DFT results

Sr2Au2Zn3Si3 in C2 / r2SCAN (remark: doubtful: the cell and its end members may not have kept one structure) / ΔE_mix vs. I4mm SrAuZn3 and I4mm SrAuSi3: 13.09 meV/atom